Calculated properties

sapphire (Al2O3), H-Zr pair (H_{i}–Zr_{Al}), charge +1, spin 1/2, about C1 symmetry, nucleus: O with 1 H at 1.59 Å and 4 Al at 1.90 to 2.04 Å, 1.59 Å from the atom with the most spin
functional: r2SCAN on HSE06 geometries
remark: this charge is never the stable one; in a test radical the isotropic part was over 25% off the all-electron value
¹⁷O Fermi contact term: -97.1 MHz
anisotropic part b of the ¹⁷O hyperfine interaction (A∥ = a_iso + 2b): -27.7 MHz

HfSiO4 (I41/amd, no. 141), vanadium dopant on a Hf site, charge +1, atom: Hf with 8 O at 2.11 to 2.37 Å, 3.6 Å from the defect
functional: PBEsol ΔSCF on r2SCAN geometries
remark: such values missed their lab check, which had only other elements; the frozen core may make Hf's shifts 10 to 20% too large
ΔEB(Hf 4f) relative to the perfect crystal: 0.23 eV

amorphous InGaZnO_x (In/Ga/Zn molar ratio 1/3/2), interstitial H (charge +1)
functional: r2SCAN meta-GGA
remark: not checked against measurements; a learned potential made the glass; without the cell's charged background, about 0.2 eV higher per unit of positive charge; with the core hole its sign may differ; some sites include a lasting rearrangement of the glass
initial-state O 1s binding energy shift (averaged over non-hydroxyl O within 4 Å of the defect, relative to the same atoms in the defect-free structure, mean of 35 sites): 0.12 eV
initial-state chemical shift of the O 1s binding energy (average for O up to 4 Å from the defect, OH groups excluded, relative to their own defect-free values, lower end of the range over 35 sites): -0.08 eV
initial-state O 1s BE shift (avg. over non-OH O within 4 Å of the defect vs. same atoms without it, max. of 35 sites): 0.26 eV

CCCH2CH2C(O)O* on Ir(100)
functional: RPBE//rev-vdW-DF2
remark: the same calculation in rev-vdW-DF2 missed its lab check
E_f [CH4(g)/H2O(g)/H2(g) reference]: 6.65 eV

a single W adatom on monolayer h-BN under 3% of biaxial tension
functional: GGA-PBEsol
remark: the same calculation in r2SCAN+rVV10 missed its lab check on metal adatoms; functionals disagree on its spin
energy change on adsorbing an isolated atom on the surface (negative if bound): -0.430 eV

SiMe3Cl adsorbed on GaN(10-10), with one F on each top Ga and one H on each top N, coverage 1.01 per nm², reacted: split into SiC3H9F (with F from the surface, unbound) and Cl (on Ga), 1 Si-Cl bond opened
functional: RPBE-D3//r2SCAN+rVV10
remark: not checked against measurements; other products may be lower
E_ads for reactive adsorption from the gas phase (negative if exothermic): -1.34 eV

pristine Ru(0001), C atom (bonded to 2 H, C and Si) of intact adsorbed (3-aminopropyl)triethoxysilane, 0.63 nm⁻² coverage
functional: r2SCAN ΔSCF on r2SCAN+rVV10 geometries
remark: its lab check passed, but had no case like this
BE(C 1s) relative to the Fermi edge with single-line experimental calibration: 284.53 eV

amorphous Si2N2O with 1.7 NH2, 3.4 OH and 3.4 NH per nm², etch step (*NH)(*O)SiF2 + HF(g) → (*NH)SiF3 + *OH (HF breaking the Si-O back bond, with a neighbouring group of the surface as the proton's relay; once the site has reacted with 1 HF), at the Si that starts bonded to F at 1.58, F at 1.60, O at 1.62 and N at 1.68 Å, whose 1.62 Å bond breaks, 1.18 nm² cell
functional: HSE06-D3(BJ)//r2SCAN+rVV10
remark: r2SCAN+rVV10 missed its lab check on barriers; a higher saddle may lie on the way; its edge-sharing tetrahedra may be unusually reactive; one patch of a glass that a learned potential made; one site of one small amorphous model; the surface is metastable, as it has a lower form
activation energy from the adsorbed state: 1.18 eV
saddle-point energy relative to the separated-reactant asymptote: 0.22 eV
energy barrier for the reverse reaction, starting from an intermediate: 0.89 eV

O vacancy in the interfacial region of orthorhombic Hf0.5Zr0.5O2(100) on amorphous Al2O3, at a depth of 1.9 Å in amorphous Al2O3 from interface 2, 3-fold coordinated by Al
functional: HSE06 hybrid DFT
remark: one site in one model
net spin magnetic moment in charge state +2: 0.00 μ_B
d(Al–Al), shortest across the vacancy in the +2 charge state: 4.25 Å

O diffusion along the Σ11 (113)[1-10] symmetric tilt grain boundary in bcc Mo
functional: RPBE
remark: the same calculation in r2SCAN missed its lab check; the path in the bulk is nearly flat, and its top is unsure
activation energy difference relative to bulk diffusion, along the easiest direction: 0.47 eV
difference between grain-boundary and bulk activation energies plus segregation energy (lowest-barrier direction): -1.79 eV

Mo(110)/BCC Ta(110) coincidence interface doped with Ru, one solute atom per 0.63 nm², with Ta strained 1.1% and 1.1% to fit a 9:8 surface-cell match at 19.5° rotation
functional: r2SCAN meta-GGA
remark: this method missed its lab check; an idealized interface, with no sites tried inside the Ta; an atom of the conductor has entered the other material
Rice-Wang ΔW_sep per solute, solute retained on the cleaved Ta surface (< 0 embrittling): -0.70 eV
segregation-induced change in ideal work of fracture per unit area, solute ending up on the Ta fracture surface: -0.18 J/m²

α-cristobalite SiO2(101) with 4.9 Q3 silanols (single Si-OH) per nm², reaction O-VO(OiPr)2* + H → O-VO(OiPr)(OCMe2)* + H2 (hydrogen abstraction by a radical; following O-H* + VO(OiPr)3 → O-VO(OiPr)2* + iPrOH; the grafted V is bonded to one O of the surface), 1.63 nm² simulation cell
functional: r2SCAN+rVV10
change in activation energy on including ZPE, with the adsorbed state as the initial state: -0.06 eV
ΔE_ZPE of the TS with respect to the separated reactants: -0.06 eV
zero-point vibrational energy (ZPVE) correction to the adsorption energy of the reactant before it reacts: 0.00 eV
ZPE(separated products) − ZPE(separated reactants): -0.06 eV

lone Ta adatom at a step of Nb(110) whose edge runs along a close-packed row
functional: transition-state theory on RPBE with PBEsol's prefactor
remark: the same calculation in r2SCAN+rVV10 missed its lab check on barriers; the slab's magnetism may be an artefact
hopping rate per path for step descent at 25 °C: 1.6e-17 s⁻¹
hopping rate per path for step descent at 100 °C: 1.1e-11 s⁻¹
hopping rate per path for step descent at 250 °C: 4.9e-05 s⁻¹
hopping rate per path for step descent at 400 °C: 0.24 s⁻¹

aqueous cleavage of the Si-As bond of SiH2(OH)-AsH2 (a cluster model of arsenic-doped silicon) by OH⁻ with N(CH3)4⁺, associative mechanism, 3 additional explicit waters, preformed etchant complex at 1 mol/L
functional: ωB97M-V/C-PCM//B3LYP-D4
remark: this method missed its lab check
Gibbs free energy of the reactant complex relative to the separated reactants at 25 °C: -28.0 kJ mol⁻¹
Gibbs free energy of the first transition state (Si-O bond formation and H transfer) relative to the separated reactants at 25 °C: 25.2 kJ mol⁻¹
Gibbs energy change from the separated reactants to the first intermediate (adduct) at 25 °C: -26.4 kJ mol⁻¹
relative Gibbs energy ΔG of INT2 (bond cleaved, incoming group bound to the central atom, 25 °C, separated reactants as zero): -61.8 kJ mol⁻¹
TS3 free energy referenced to the free reactants (H transfer, 25 °C): -48.6 kJ mol⁻¹
relative Gibbs energy of the post-reaction complex (25 °C, separated reactants as zero): -77.8 kJ mol⁻¹

added Rh atom in a-Si:H (H content 10 at.%), most stable site in each amorphous cell, cell-averaged
functional: PBEsol on r2SCAN geometries
remark: not checked against measurements; a learned potential made the glass; this method may prefer other sites; a charge between them is left out, as it didn't stay on the guest
charge-state transition level (+1/-1) referenced to the VBM: 0.54 eV

Ba-doped polar orthorhombic HfO2 (Pca2₁) with Ba on 6.25% of cation sites and charge-compensating vacancies on 3.12% of O sites, (001) film with εxx = εyy = +2% in the film plane, one Hf30Ba2O62 SQS supercell, homogeneous reversal via space group Pbcm, O atoms traversing the cation planes
functional: DFT-LDA
remark: not checked against measurements
ferroelectric switching barrier: 135.3 meV per formula unit
energy of the polarization-reversed state with respect to the starting state, for a fixed dopant arrangement: 0.0 meV per formula unit
spontaneous polarization Ps (half the switched charge along c): 63.2 μC cm⁻²

the aqueous cleavage of the Sc-O bond of Sc(OH)2(H2O)-OSi(OH)3 (a cluster model of a silicate of Sc) by HCl, 3 further explicit waters, etchant at 1 mol/L, its parts already together, an alternative to the lowest path found, a path on which the metal first binds the new group
functional: LC-ωPBE-D3(BJ)/SMD//B3LYP-D4
remark: this method missed its lab check; the metal has fewer neighbors than in many solids, so may react far more easily than its film; the metal may hold too few waters; ωB97M-V's barriers on metals are below measured ones; forms with a further bridge, which can be much lower, were left out
free energy of activation ΔG_act (25 °C, max. rise from reactants or any prior minimum): 61.2 kJ mol⁻¹

SiCl4 on Si-terminated tetragonal WSi2(112) in the presence of preadsorbed chlorine (8.0 × 10¹⁴ atoms/cm²), periodic surface cell of 1.24 square nanometres
functional: optB88-vdW//rev-vdW-DF2
remark: the same calculation in rev-vdW-DF2 missed its lab check on clean surfaces; the surface itself rearranges; the layer has a lower arrangement that the search missed; may include a further rebuilding of the surface
binding energy to the surface (negative if bound): -0.48 eV
weakening of adsorption relative to the clean surface (positive if weaker): 0.04 eV

wurtzite Al0.86B0.14N(0001) capacitor with Mo-terminated MoN(0001) electrodes under short-circuit boundary conditions, 8 cation monolayers, ordered supercell with zigzag chains of the less abundant cation, NiAs-type MoN strained to match the film in-plane, single-domain
functional: r2SCAN+rVV10
remark: not checked against measurements; the electrode is strained by up to 6.4%; an interface reacted
zero-field Pz of the mid-film structure (layered hexagonal reference): 139.3 μC cm⁻²
D-field in the middle of the film: 139.8 μC cm⁻²
out-of-plane strain at the film center relative to bulk with the same in-plane lattice parameters: 0.2 %

RuSi (Pm-3m, no. 221), vacancy-mediated Be diffusion, on the Si sublattice, in a pair with one Si vacancy
functional: r2SCAN meta-GGA
Bader charge on Be at the saddle point: 1.52 e
m_Be at the TS: 0 μ_B
V_rel (saddle point): -2.9 Å³
closest Be-Ru contact in the saddle-point configuration: 2.52 Å
closest Be-Si contact in the saddle-point configuration: 2.80 Å

Ru(C6H6)(chd) adsorbed on Al-terminated RuAl(100) precovered with 22.3 Ru per nm², 1.61 nm² cell, chd: 1,3-cyclohexadiene
functional: optB88-vdW//rev-vdW-DF2
remark: the same calculation in rev-vdW-DF2 missed its lab check on clean surfaces; the surface itself rearranges; an adsorbate's ring lies on the surface, and has nearly left its metal; it may split as it lands; the search may have missed a lower arrangement of the layer
binding energy to the surface (negative if bound): -6.64 eV

one Mn atom on free-standing monolayer graphene with a single C vacancy at 2% biaxial stretching
functional: r2SCAN+rVV10
remark: this method missed its lab check
relative energy of the deepest site (zero: adatom on pristine sheet): -5.80 eV
energy at the through-sheet saddle point with respect to an adatom on the defect-free sheet: -3.68 eV

the aqueous equilibrium [Zn(CH2N5)(H2O)5]⁺ ⇌ [Zn(CH2N5)(OH)(H2O)3] + H2O + H⁺, ligand, in any protonation state: 5-aminotetrazolate
functional: DLPNO-CCSD(T)/CBS//B3LYP-D4 plus ωB97M-V/SMD solvation with no outer waters and a literature proton hydration energy
remark: the same calculation in ωB97M-V/SMD missed its lab check; the method's mean absolute error on like measurements is 4.4 log units
acid dissociation constant (pKa) at 25 °C: 7.3

elementary step CCHCHCHCCHCHC* + * → CCHCHCCCHCHC* + H* on Pt(111)
functional: optB88-vdW//rev-vdW-DF2
remark: the same calculation in rev-vdW-DF2 missed its lab check
activation barrier relative to the adsorbed reactant: 0.68 eV

SiO2/Si(001) stack compressed biaxially by 1.5%, O atom (bonded to 2 Si at 1.61 to 1.67 Å with an angle of 135°; 3.3 Å from the defect's centre; 0.8 Å into the amorphous SiO2 from the interface) at a Si dangling bond (backed by three Si) (charge -1; 0.5 Å into the Si from the interface) in a stack
functional: HSE06 ΔSCF
remark: atoms' shifts narrowly missed their lab check; one small model of the interface
O 1s BE shift vs. the same atom without the defect: -0.58 eV

Al3 cluster adsorbed on Si(111) with 1 ML H (H to top Si atom ratio of 1:1), most stable configuration found, no reaction with the surface
functional: r2SCAN+rVV10
remark: this method missed its lab check; the intact adatom is only metastable; rests on an intact structure that is metastable against reacting with the surface
energy gain per atom on clustering of isolated adatoms (positive if clustering is favorable): 0.75 eV
reaction energy for cluster(N) → cluster(N−1) + isolated adatom, all adsorbed: 1.24 eV

amorphous ternary oxide containing indium and zinc in a mole ratio of 2 to 1, In atom (bonded to 5 O at 2.07 to 2.22 Å), quenched structure 5, no defects
functional: r2SCAN with semicore states
remark: such values missed their lab check, which had only other elements; a learned potential made the glass; the sign means little, as η is near 1
quadrupole coupling constant C_Q of ¹¹⁵In: -105 MHz

gaseous Mn(C11H25NPTe)2 (C11H25NPTe has SMILES CC(C)[N-]P(=[Te])(C(C)(C)C)C(C)(C)C), of the crystal in space group P21/c, Z = 4 (primitive cell)
functional: r2SCAN on an unrelaxed geometry taken from a crystal
remark: the crystal's bond lengths may be wrong, to judge by measurements
S = 3/2 − S = 5/2 energy difference: 133 kJ mol⁻¹
S = 1/2 − S = 5/2 energy difference: 177 kJ mol⁻¹

clean (001)-oriented monoclinic ZrO2 surface, surface Zr atom (bonded to 4 O, and to O of the adsorbate; 0.8 Å below the adsorbate-free surface's top heavy atom) beside reacted EtOH (split into C2H5O (on Zr) and H (on O)), 0.93 nm⁻² coverage
functional: r2SCAN on r2SCAN+rVV10 geometries
remark: the surface is metastable, as it has a lower form; other products may be lower
atoms-in-molecules (AIM) charge on Zr in the ground state: 2.57 e
Bader charge of Zr with the core hole (hole charge included): 2.62 e

CH3CH(CH2)NCHCH(ads) → CH3C(CH2)NCHCH(ads) + H(ads) on NiSi(010) (Ni/Si termination, b < a < c)
functional: harmonic transition-state theory on RPBE//rev-vdW-DF2
log10(kf/s⁻¹) at 200 °C: 4.2
log10(kf/s⁻¹) at 300 °C: 5.8
log10(kf/s⁻¹) at 400 °C: 6.9
log10 of the reverse rate coefficient in s⁻¹ per surface site at 300 °C, for unit coverages of the reacting species: 6.4

rearranged form of bare monoclinic HfO2(001), then modified (added HCl: 0.9 per nm²), recoil ejection of Cl from the surface, Cl sitting 0.86 Å below the top atom, 2-fold coordinated to substrate Hf, one run after a 6.909 eV kick straight out along the normal, lateral cell area 1.06 nm², 0 K
functional: r2SCAN molecular dynamics
remark: the fragment may still share charge with the slab where its flight was stopped
potential energy change at 77.71 fs: 4.50 eV
potential energy change at 94.21 fs: 4.87 eV

amorphous Ga-Zn oxide (Ga:Zn = 2:1), Ga atom (bonded to 5 O; to 4 O without the defect; 3.68 Å from the defect) at interstitial H (charge -1; as H on metal; nearest metals Ga at 1.6 Å, Ga at 2.0 Å, Ga at 2.5 Å, Ga at 3.1 Å and Zn at 3.4 Å)
functional: r2SCAN meta-GGA
remark: such values missed their lab check; a learned potential made the glass; usually not the lowest form at this charge
⁷¹Ga C_Q: 14.3 MHz
asymmetry parameter of the nuclear quadrupole interaction: 0.54